TiSi2 (space group Fddd), Pt on Ti's site by optB86b-vdW on r²SCAN geometries (remark: not checked against measurements) -> heat of solution of platinum (references: bulk Pt and bulk Ti) 1.24 eV
WN (space group Pm-3m), Au_W center, Δμi ≤ 0 and vacancy E_f ≥ 0 as the only bounds on the rich limits, no limits from other compounds by PBEsol on r²SCAN geometries (remark: not checked against measurements) -> dissolution energy of Au from bulk Au (W-rich) 5.13 eV, dissolution energy of Au from bulk Au (N-rich) 4.04 eV
AlNi (space group Pm-3m), Pd_Al center, Δμi ≤ 0 and vacancy E_f ≥ 0 as the only bounds on the rich limits, no limits from other compounds by optB86b-vdW on r²SCAN geometries (remark: not checked against measurements) -> dissolution energy of Pd from bulk Pd (Ni-rich) -0.47 eV, dissolution energy of Pd from bulk Pd (Al-rich) 0.59 eV
NiSi (space group Pnma), Na_Ni center, Δμi ≤ 0 and vacancy E_f ≥ 0 as the only bounds on the rich limits, no limits from other compounds by RPBE on r²SCAN geometries (remark: not checked against measurements) -> dissolution energy of Na from bulk Na (Ni-rich) 4.16 eV, dissolution energy of Na from bulk Na (Si-rich) 3.23 eV
tetragonal dititanium nitride (Ti$_{2}$N) (space group P4$_{2}$/mnm), Au dopant on a N site, element-rich limits at μ$_{i}$ = μ$_{i}$(pure element) or where a vacancy formation energy reaches zero, other compounds neglected by optB86b-vdW on r²SCAN geometries (remark: not checked against measurements) -> dissolution energy of Au from bulk Au (Ti-rich) 3.71 eV, dissolution energy of Au from bulk Au (N-rich) 8.06 eV
hydrogenated amorphous carbon (a-C:H) with 36% H (modelled as C96H54), one Ar atom, at one cell's lowest site, centred 2.64 Å from the nearest atom of the undisturbed glass, closest contact Ar to H 2.68 Å by r²SCAN+rVV10 (remark: not checked against measurements; the glass is a bond-switching model) -> solution energy (relative to the free gas, negative if bound) -0.28 eV, zero-point energy correction to the solution energy 0.01 eV
TaN (space group P-6m2), Co_N center, Δμi ≤ 0 and vacancy E_f ≥ 0 as the only bounds on the rich limits, no limits from other compounds by r2SCAN meta-GGA (remark: not checked against measurements) -> dissolution energy of Co from bulk Co (Ta-rich) 5.85 eV, dissolution energy of Co from bulk Co (N-rich) 8.51 eV
an extra Ba atom in organosilicate glass (SiCOH) with two methyl groups to three Si, charge +2, Fermi level at mid-gap, mean over cells' lowest sites by PBEsol on r²SCAN geometries (remark: not checked against measurements; the glass is a bond-switching model) -> solution energy with respect to elemental bulk Ba -1.59 eV, insertion energy relative to an isolated Ba atom -3.71 eV
HfN (space group Fm-3m), Alᵢ center by PBEsol on r²SCAN geometries (remark: not checked against measurements; it pushes an atom of N off its site) -> Al defect formation energy (reference: elemental bulk Al) 9.38 eV
Rh (space group Fm-3m), Nᵢ center, most stable position, N coordination: 6 Rh, N source: N₂(g) by r²SCAN+rVV10 on rescaled r²SCAN geometries (remark: the same calculation in r2SCAN missed its lab check on heats of solution) -> solution energy without ZPE correction 1.66 eV, solution energy including r2SCAN zero-point energy 1.67 eV
excess Ir atom in non-crystalline Ta₃₉Al₁₄N₄₇, inserted into the largest voids, then relaxed, average over sites by r2SCAN meta-GGA (remark: not checked against measurements; a learned potential made the glass; the glass settled further at some sites) -> solution energy with respect to elemental bulk Ir 0.78 eV
excess Al atom in non-crystalline MoN, inserted into the largest voids, then relaxed, average over sites by RPBE on r²SCAN geometries (remark: not checked against measurements; a learned potential made the glass) -> solution energy with respect to elemental bulk Al -0.90 eV
TaC (space group Fm-3m), Fᵢ center, ground-state site, kick-out geometry with F on the C site, F neighbors: 6 Ta and 4 C, matrix C shifted off-lattice, F source gas: F₂ by PBEsol on rescaled r²SCAN geometries (remark: not checked against measurements) -> solution energy without ZPE correction 2.88 eV, solution energy including r2SCAN zero-point energy 2.90 eV
Ni (space group Fm-3m), C bound to a monovacancy, ferromagnetic state, 6-fold Ni-coordinated C, including the cost of creating the vacancy, diamond as the carbon reference state by r²SCAN on rescaled RPBE geometries (remark: not checked against measurements; this functional tends to overestimate metals' moments) -> solution energy without ZPE correction 2.44 eV
Ru (space group P63/mmc), Cl trapped at a vacancy, Cl next to 9 Ru, including the vacancy's formation, Cl taken from Cl2 gas by RPBE on rescaled r²SCAN geometries (remark: not checked against measurements) -> solution energy without ZPE correction 3.84 eV, solution energy including r2SCAN zero-point energy 3.86 eV
a-SiO₂ of ordinary density, built by bond switching, containing one interstitial Ga atom, q = 0, average of the lowest-energy sites of the cells by DD-PBE0 on r²SCAN geometries (remark: not checked against measurements; the glass is a bond-switching model) -> insertion energy relative to an isolated Ga atom 0.01 eV
AlRu (space group Pm-3m), Pd_Al center by r2SCAN meta-GGA (remark: not checked against measurements) -> heat of solution of palladium (references: bulk Pd and bulk Al) 2.40 eV
CH₂-bridged OSG (SiCOH) with CH₂ at 25% of the bridging sites (modeled as Si₃₂C₁₆O₄₈H₃₂), one CO2 molecule, energetically preferred site in one glass model, centered 2.76 Å from the nearest atom of the unperturbed network, closest approach O–H at 2.62 Å by rev-vdW-DF2 on r²SCAN+rVV10 geometries (remark: not checked against measurements; the glass is a bond-switching model) -> solution energy (relative to the free gas, negative if bound) -0.39 eV
additional aluminum atom in an amorphous SiOCN matrix containing 11% hydrogen, q = 0, average of the lowest-energy sites of the cells by PBEsol on r²SCAN geometries (remark: not checked against measurements; the glass is a bond-switching model) -> solution energy with respect to elemental bulk Al 1.20 eV, insertion energy relative to an isolated Al atom -2.61 eV
an extra Tl atom in organosilicate glass (SiCOH) with two methyl groups to three Si, charge 0, mean over cells' lowest sites by HSE06 on r²SCAN geometries (remark: not checked against measurements; the glass is a bond-switching model) -> insertion energy relative to an isolated Tl atom -0.01 eV
interstitial Ru atom in amorphous hydrogenated silicon carbonitride, a-SiCN:H, containing 39 at.% H, q = +3 e, Fermi level in mid-gap, arithmetic mean over the global-minimum sites of the cells by PBEsol on r²SCAN geometries (remark: not checked against measurements; the glass is a bond-switching model; charge or spin leaves the guest in some cells; an electronic state is unsure; the glass settled further in some cells) -> solution energy with respect to elemental bulk Ru 7.34 eV, insertion energy relative to an isolated Ru atom -0.43 eV
W (space group Im-3m), Al_W center by PBEsol on r²SCAN geometries (remark: not checked against measurements) -> Al defect formation energy (reference: elemental bulk Al) 0.01 eV
ZrN (space group Fm-3m), W_Zr center, Δμi ≤ 0 and vacancy E_f ≥ 0 as the only bounds on the rich limits, no limits from other compounds by optB86b-vdW on r²SCAN geometries (remark: not checked against measurements) -> dissolution energy of W from bulk W (Zr-rich) 3.41 eV, dissolution energy of W from bulk W (N-rich) 0.59 eV
excess Li atom in non-crystalline AlN, q = +1 e, Fermi level in mid-gap, arithmetic mean over the global-minimum sites of the cells by DD-PBE0 on r²SCAN geometries (remark: not checked against measurements; a learned potential made the glass) -> insertion energy relative to an isolated Li atom -2.51 eV
methyl-terminated OSG (SiCOH) with Me/Si ≈ 0.67 (Si₂₇C₁₈O₄₅H₅₄ cell), one CO2 molecule, energetically preferred site in one glass model, centered 2.6 Å from the nearest atom of the unperturbed network, closest approach O–H at 2.51 Å by rev-vdW-DF2 on r²SCAN+rVV10 geometries (remark: not checked against measurements; the glass is a bond-switching model) -> solution energy (relative to the free gas, negative if bound) -0.23 eV
Nb (space group Im-3m), C bound to a monovacancy, C coordinated by 6 Nb, vacancy formation energy included, C from CH₄ releasing H₂ by r²SCAN+rVV10 on rescaled r²SCAN geometries (remark: not checked against measurements) -> solution energy without ZPE correction 2.70 eV, solution energy including r2SCAN zero-point energy 2.14 eV
CoAl (space group Pm-3m), interstitial F, most stable site, F next to 2 Al and 2 Co, F taken from HF with release of H2 by RPBE on rescaled r²SCAN geometries (remark: not checked against measurements; run without spin, though r2SCAN would give the crystal moments) -> solution energy without ZPE correction 4.23 eV, solution energy including r2SCAN zero-point energy 4.19 eV
amorphous sp²-bonded BN, one NH3 molecule, at one cell's lowest site, centred 2.07 Å from the nearest atom of the undisturbed glass, closest contact N to B 1.62 Å by PBE0-D3(BJ) on r²SCAN+rVV10 geometries (remark: not checked against measurements; the glass is a bond-switching model; for the intact gas, which may also react with the glass) -> solution energy (relative to the free gas, negative if bound) -1.50 eV
excess Cu atom in non-crystalline GeO₂, q = +1 e, Fermi level in mid-gap, arithmetic mean over the global-minimum sites of the cells by HSE06 on r²SCAN geometries (remark: not checked against measurements; a learned potential made the glass) -> insertion energy relative to an isolated Cu atom -3.32 eV
hydrogenated amorphous SiCN with 39 atomic percent hydrogen (simulated as Si₃₆N₂₂C₂₈H₅₄), one NO molecule, energetically preferred site in one glass model, centered 2.31 Å from the nearest atom of the unperturbed network, closest approach N–H at 2.27 Å by rev-vdW-DF2 on r²SCAN+rVV10 geometries (remark: not checked against measurements; the glass is a bond-switching model; the search can miss sites where the gas takes an electron or reacts) -> solution energy (relative to the free gas, negative if bound) -0.24 eV
Mo (space group Im-3m), interstitial He, most stable site, He next to 4 Mo, He taken from He gas by PBEsol on rescaled r²SCAN geometries (remark: not checked against measurements) -> solution energy without ZPE correction 5.18 eV, solution energy including r2SCAN zero-point energy 5.27 eV
TaB₂ (space group P6/mmm), Hᵢ center, H absorbed from H₂ gas into its preferred site, coordinated to 2 B and 3 Ta by r²SCAN+rVV10 on rescaled r²SCAN geometries (remark: not checked against measurements; the real crystal is probably full of vacancies, unlike this ideal one) -> solution energy without ZPE correction 2.65 eV, solution energy including r2SCAN zero-point energy 2.73 eV